First-principles data

With PBEsol on r²SCAN+rVV10 geometries, we obtain for a vacant O site at the 180° domain wall lying in the (010) plane of the polar o-phase (Pca2₁) of HfO2 (with the tetragonal pattern kept and the polar layers in register, at -1% biaxial strain across the polar axis, charge 0, defect at (0.25, 0.25, 0.25) of the non-polar parent's cell, 4-fold O site, one defect per 53 Å² of wall) (remark: not checked against measurements) a defect-to-DW binding energy (positive means attraction) of -0.002 eV and an unsigned energy difference of the defect between the two domains of 0.000 eV.